First-principles data

DD-PBE0 on HSE06 geometries gives an interstitial Fe atom in GaAs (charge +2, spin 2, about C3v symmetry, nucleus: Ga with 4 As at 2.43 to 2.55 Å, 5.02 Å from the atom with the most spin, mean of 3 alike) a Voronoi spin population of the atom of 0.022 electrons.
HISS gives a pair made of a N vacancy defect and a P substitutional on Si in beta-Si3N4 [P6_3/m, #176] (3-fold Si-coordinated N site, mean distance 1.74 Å, total magnetic moment 0 μB for q = +2 and 1 μB for q = +1) (remark: one charge is never the lowest (negative U); this method missed its lab check) a (+2/+1) level relative to the valence band maximum of 2.56 eV and a (+2/+1) level's depth below the conduction band minimum of 4.06 eV.
LDA predicts that an α-In2Se3-type monolayer of In2Se2Te (Se-In-Te-In-Se from the bottom) (relaxed from a polar start, fourfold metal below and sixfold above) (remark: not checked against measurements; rough, as the gap is nearly or fully closed; another form is lower than the polar one) has an out-of-plane distance Δz between the two surface atomic planes of 7.04 Å, a Δz of the middle anion above the metals' average of 0.425 Å, a P_2D (out of plane, positive upward) of -8.85 pC/m and an electrostatic potential step ΔV (upper minus lower vacuum) of -1.000 V.
harmonic transition-state theory on rev-vdW-DF2 gives the reaction TaCp(CO)3* → TaCp(CO)2* + CO* on N-terminated ε-TaN(10-11) (remark: this method missed its lab check on barriers; a pose with a barely broken bond is lower; the saddle has no imaginary mode on a rigid slab; an earlier saddle may be higher) a base-10 logarithm of the per-site reverse rate constant in s⁻¹ at 300 °C and unit coverages of 8.0.
r2SCAN+rVV10 predicts that the band of the symmetric C-H stretch of CH3 bonded to C (6 modes per cell) at the reacting site after the step Si-H* + Hf(NEt2)4 → Si-Hf(NEt2)3* + HNEt2 on Si(100)-(2×1), with one H on each dimer atom (1.2 nm² cell) (remark: the product may have lower forms) has a mean harmonic wavenumber weighted by IR intensity of 3015 1/cm, a ν_anh (Morse estimate) of 2886 1/cm and an ω_harm (D in place of H) of 2166 1/cm.
HSE06-D3(BJ)//r2SCAN+rVV10 gives a neutral Te atom on Ge's site in Ge(001)-(2×1)-H surface (periodic surface cell, 1.28 nm²) (remark: r2SCAN+rVV10 missed its lab check; includes a rearrangement of the surface; its electronic state is in doubt; other bonds change too) an E_seg, 9th → 1st (outermost) layer (negative if favorable) of -0.88 eV.
PBEsol on HSE06 geometries gives Fe at a substitutional site in C [Fd-3m, #227] (charge +1, spin 1/2, about D2d symmetry, nucleus: C with 4 C at 1.53 to 1.54 Å, 3.91 Å from the atom with the most spin, mean of 8 alike) (remark: not a gapped ground state in this method) an A_iso(¹³C) of -0.32 MHz, a b(¹³C) (where A∥ = a + 2b) of -0.19 MHz and a Voronoi spin population of the atom of 0.000 electrons.
r2SCAN-D4/SMD//B3LYP-D4 gives Al-As bond breaking by HCl(aq) in AlAs modeled as an Al(OH)2(H2O)-AsH2 cluster (3 additional explicit water molecules, 1 M preassociated etchant, direct pathway without adduct formation) (remark: this method missed its lab check; the metal has fewer neighbors than in many solids, so may react far more easily than its film; the metal may hold too few waters; ωB97M-V's barriers on metals are below measured ones) an effective activation Gibbs energy at 25 °C (maximum rise above the lowest preceding minimum, reactants and off-path minima included) of 38.2 kJ/mol and a log10 of the Eyring rate constant per bond (s⁻¹) at 25 °C and 1 M preassociated etchant of 6.1.